Computed values

compound; space group; case; theory; result
Hg2SeTe; P-4m2; -; WC; atomic volume 31.8 Å³ per atom
HfMoSi2C4; P3m1; -3% biaxial strain in the (0001) plane, other dimensions held; r2SCAN meta-GGA; "avg. NN distance r_NN 1.916 Å; minimum distance from Hf to its nearest neighbors 2.047 Å; longest Hf–neighbour distance in the first coordination sphere 2.197 Å"